{"formula": "manganese aluminum germanide (MnAlGe)", "sg": "#62", "case": "neutral Mn-on-Ge antisite, 24-atom cell", "xc": "r²SCAN", "remark": "doubtful: the moment doesn't fit the electron count, so bands are partly filled on this k-mesh", "total spin magnetic moment of the cell [μ_B]": 17.74, "maximum spin magnetic moment on a single atom [μ_B]": 3.438}
{"formula": "BaB₂HfO₆", "sg": "#148", "case": "Bi incorporated on the Hf sublattice, 1 in 4", "xc": "r²SCAN", "total spin magnetic moment of the cell [μ_B]": 0.999, "maximum spin magnetic moment on a single atom [μ_B]": 0.188}
{"formula": "copper zinc tin sulphide (Cu₂ZnSnS₄)", "sg": "#121", "case": "vanadium incorporated on the Cu sublattice, 1 in 8", "xc": "r²SCAN", "remark": "doubtful: the moment doesn't fit the electron count, so bands are partly filled on this k-mesh", "total spin magnetic moment of the cell [μ_B]": 3.308, "maximum spin magnetic moment on a single atom [μ_B]": 2.345}
{"formula": "Sr₂HfSnO₆", "sg": "#14", "case": "Nb incorporated on the Hf sublattice, 1 in 4", "xc": "rev-vdW-DF2", "total spin magnetic moment of the cell [μ_B]": 1.001, "maximum spin magnetic moment on a single atom [μ_B]": 0.748}